{"formula": "Sc3Cu2Ag3", "sg": "P-62m, hexagonal", "xc": "r2SCAN", "ΔEf [eV/atom]": -0.23}
{"formula": "Sc2RhAl", "sg": "P4/mmm, tetragonal", "xc": "r2SCAN", "ΔEf [eV/atom]": -0.73}
{"formula": "WMoNi6", "sg": "Pmm2, orthorhombic", "xc": "r2SCAN", "ΔEf [eV/atom]": -0.06}
{"formula": "Sr2Mg5Ga3", "sg": "P-4m2, tetragonal", "xc": "r2SCAN", "ΔEf [eV/atom]": -0.22}
{"formula": "Mg30CoTiO32", "sg": "P4/mmm, tetragonal", "xc": "r2SCAN+U", "ΔEf [eV/atom]": -2.98}
{"formula": "Hf3Pd4Bi2Sb2", "sg": "I-42m, tetragonal", "xc": "r2SCAN", "ΔEf [eV/atom]": -0.64}
{"formula": "cesium peroxydisulfate", "sg": "P2_1/c, monoclinic", "xc": "r2SCAN", "ΔEf [eV/atom]": -1.59}
{"formula": "RbMn3O6", "sg": "C2/m, monoclinic", "xc": "r2SCAN+U", "ΔEf [eV/atom]": -1.97}
{"formula": "BiSc2RuO8", "sg": "Cmmm", "xc": "r2SCAN", "ΔEf [eV/atom]": -2.17}
{"formula": "K3RuCl6", "sg": "P2_1/c, monoclinic", "xc": "r2SCAN+rVV10", "ΔEf [eV/atom]": -1.71}
{"formula": "Ba2Ga2Ge2P", "sg": "C2/m, monoclinic", "xc": "r2SCAN", "ΔEf [eV/atom]": -0.63}
{"formula": "Ni14CuSi", "sg": "Amm2, orthorhombic", "xc": "r2SCAN", "ΔEf [eV/atom]": -0.06}
{"formula": "Ti3Ir", "sg": "Fm-3m, cubic", "xc": "r2SCAN", "ΔEf [eV/atom]": -0.62}
{"formula": "Fe5V14O32", "sg": "P1, triclinic", "xc": "r2SCAN+U", "ΔEf [eV/atom]": -2.26}
{"formula": "K3Li3As2", "sg": "R-3m, rhombohedral", "xc": "r2SCAN+rVV10", "ΔEf [eV/atom]": -0.61}
{"formula": "VSi2O6", "sg": "C2/c, monoclinic", "xc": "r2SCAN+U", "ΔEf [eV/atom]": -2.84}
{"formula": "Pt2TiS6", "sg": "C2/m, monoclinic", "xc": "r2SCAN+rVV10", "ΔEf [eV/atom]": -0.75}
{"formula": "BaCa3Rh", "sg": "Pm-3m, cubic", "xc": "r2SCAN", "ΔEf [eV/atom]": -0.23}
{"formula": "TlAuPSe2S", "sg": "C2/m", "xc": "r2SCAN+rVV10", "ΔEf [eV/atom]": -0.29}
{"formula": "Ag3GeCl2F6", "sg": "C2/m, monoclinic", "xc": "r2SCAN", "ΔEf [eV/atom]": -1.68}
{"formula": "Mg2MnTiN4", "sg": "P2/m, monoclinic", "xc": "r2SCAN", "ΔEf [eV/atom]": -1.19}
{"formula": "MgPd5Zn6", "sg": "Immm, orthorhombic", "xc": "r2SCAN", "ΔEf [eV/atom]": -0.52}
{"formula": "Cu4AgSb", "sg": "F-43m, cubic", "xc": "r2SCAN", "ΔEf [eV/atom]": 0.07}
{"formula": "C8H12N6O4", "sg": "P21/c", "xc": "r2SCAN+rVV10", "ΔEf [eV/atom]": -0.35}